compound; symmetry; system; theory; remark; result
Sr2LaTe3; -; (11-20) film, about 9 Å thick ({110} on the underlying cubic axes), with Ba for the outermost Sr; r2SCAN; -; density of states within about 0.2 eV of the Fermi level 0.357 states/eV per atom
Mn₂BaGe₂; I4/mmm; (1 0 0) face, 4.0 Å film; PBEsol; -; "density of states within about 0.2 eV of the Fermi level 0.573 states/eV per atom; spin polarisation near the Fermi level -4.03 %; largest spin moment on one atom 3.103 μB"
AlZn₂Ti₅; I4/mmm; (1 0 0) face, 4.0 Å film; PBEsol; -; density of states within about 0.2 eV of the Fermi level 1.278 states/eV per atom
ordered BaSn₀.₅Ge₀.₅; Amm2; (0 1 0) face, 10.3 Å film; HSE06; -; density of states within about 0.2 eV of the Fermi level 0.508 states/eV per atom
WTaN; P4/nmm; (1 0 0) face, 9.2 Å film; rev-vdW-DF2; -; density of states within about 0.2 eV of the Fermi level 0.526 states/eV per atom
Al₅Ni₂RuTi₂; P4/mmm; (1 1 0) face, 4.1 Å film; HSE06; -; "density of states within about 0.2 eV of the Fermi level 0.312 states/eV per atom; spin polarisation near the Fermi level -16.41 %; largest spin moment on one atom 0.863 μB"
Ti₂Se; C2/m; (1 1 0) face, 9.8 Å film; MGGAC; -; density of states within about 0.2 eV of the Fermi level 0.868 states/eV per atom
MoTaHf₂Si₂; Pmn2₁; (1 0 0) face, 7.0 Å film; EV93; -; density of states within about 0.2 eV of the Fermi level 0.648 states/eV per atom
CuZrHfSi₄; Cmcm; (0 0 1) face, 7.3 Å film; HISS; -; density of states within about 0.2 eV of the Fermi level 0.274 states/eV per atom
molybdenum disilicide; Pnma; (0 0 1) face, 12.5 Å film; HSE06; -; density of states within about 0.2 eV of the Fermi level 0.136 states/eV per atom
copper germanium telluride; Imm2; (0 1 0) face, 12.6 Å film; LDA; -; density of states within about 0.2 eV of the Fermi level 0.211 states/eV per atom
ordered Ba₀.₅Ca₀.₅CuSi; P3̄m1; (112̄0) face, 4.1 Å film; vdW-DF3-opt1; -; density of states within about 0.2 eV of the Fermi level 0.992 states/eV per atom
HfTa2Nb2C5; C2/m; -; PBEsol; -; "density of states within about 0.2 eV of the Fermi level 0.310 states/eV per atom; shear modulus (Hill average) 223.4 GPa; Young's modulus (Hill average) 542.4 GPa; Poisson's ratio (Hill average) 0.214; longitudinal speed of sound in a polycrystal 7.254 km/s; transverse speed of sound in a polycrystal 4.375 km/s"
BiZr₂Sc; Cmcm; (0 0 1) face, 4.3 Å film; r2SCAN; -; density of states within about 0.2 eV of the Fermi level 1.200 states/eV per atom
Ni₅Ta; C2/m; (1 0 0) face, 11.4 Å film; optB88-vdW; -; density of states within about 0.2 eV of the Fermi level 0.964 states/eV per atom
WUC₂; Pnma; (0 0 1) face, 16.5 Å film; SG4; -; density of states within about 0.2 eV of the Fermi level 1.056 states/eV per atom
InZnMg; P6̄m2; (112̄0) face, 11.6 Å film; HSE06; -; density of states within about 0.2 eV of the Fermi level 0.353 states/eV per atom
Ru₄Zr₃Sc; R3̄m; -; r2SCAN; -; density of states within about 0.2 eV of the Fermi level 0.279 states/eV per atom
TaTi; Cmmm; (1 0 0) face, 9.3 Å film; HSE12; doubtful: the cells may differ in a second way, such as a distortion that only some of them made, so their differences needn't come from the stated change; density of states within about 0.2 eV of the Fermi level 0.846 states/eV per atom
Ga₃Pt₃Sc; R3̄; (101̄1) face, 11.0 Å film; HSE06; -; density of states within about 0.2 eV of the Fermi level 0.304 states/eV per atom
Zn₂ZrSc; P4/mmm; (1 1 0) face, 11.5 Å film; HSE06; -; density of states within about 0.2 eV of the Fermi level 0.539 states/eV per atom
MoNb; Fd3̄m; (1 1 0) face, 9.0 Å film; optPBE-vdW; doubtful; density of states within about 0.2 eV of the Fermi level 0.955 states/eV per atom
Zr₃B₄; Immm; -; SOGGA; -; density of states within about 0.2 eV of the Fermi level 0.478 states/eV per atom
Nb₃HfCN₂; Imm2; -; PBEsol; -; "density of states within about 0.2 eV of the Fermi level 0.440 states/eV per atom; shear modulus (Hill average) 152.1 GPa; Young's modulus (Hill average) 383.7 GPa; Poisson's ratio (Hill average) 0.262; longitudinal speed of sound in a polycrystal 6.996 km/s; transverse speed of sound in a polycrystal 3.975 km/s"
ScCaSe₂; R3̄m; (101̄0) face, 6.8 Å film; LDA; -; density of states within about 0.2 eV of the Fermi level 0.769 states/eV per atom
ScY₄S₄; I4/m; -; r2SCAN; -; density of states within about 0.2 eV of the Fermi level 0.616 states/eV per atom
cementite-type Cr₃C; -; (0 0 1) face, 6.7 Å film; r2SCAN; -; density of states within about 0.2 eV of the Fermi level 0.650 states/eV per atom
MnNi3; I4/mmm; (100) surface, 3.5 Å film; HSE06; -; "density of states within about 0.2 eV of the Fermi level 0.192 states/eV per atom; spin polarisation near the Fermi level -23.28 %; largest spin moment on one atom 4.253 μB"
Nb6WMo5; Immm; (001) surface, 20.3 Å film; r2SCAN; -; density of states within about 0.2 eV of the Fermi level 0.725 states/eV per atom
RuBa₃N₃; P6₃/m; (0001) face, 8.2 Å film; HSE06; -; density of states within about 0.2 eV of the Fermi level 1.012 states/eV per atom
Sn₆Fe₄Y; I4̄2m; (0 0 1) face, 4.7 Å film; HSE06; -; "density of states within about 0.2 eV of the Fermi level 0.304 states/eV per atom; spin polarisation near the Fermi level 71.15 %; largest spin moment on one atom 3.148 μB"
AlNiGd; P6̄2m; (101̄0) face, 11.8 Å film; HSE06; -; "density of states within about 0.2 eV of the Fermi level 0.534 states/eV per atom; spin polarisation near the Fermi level 20.14 %; largest spin moment on one atom 7.249 μB"